{"formula": "rutile-type TiO₂–HfO₂ superlattice with (110) interfaces", "case": "1 and 3 cation planes in turn, stress-free, space group Pm, the ideal rutile cell's axes a ≤ b, single domain at 0 K and fixed strain", "xc": "DFT (PBEsol)", "remark": "the same calculation in r2SCAN+rVV10 missed its lab check; the cell is polar, so this may be a frozen ferroelectric's response; undoped rutile TiO2 comes out much too soft", "permittivity between fields of ±1 MV/cm (normal to the layers)": 32.3, "polarization induced by 1 MV/cm (normal to the layers) [μC/cm²]": 2.77, "energy density stored at 1 MV/cm (normal to the layers) [J/cm³]": 1.38}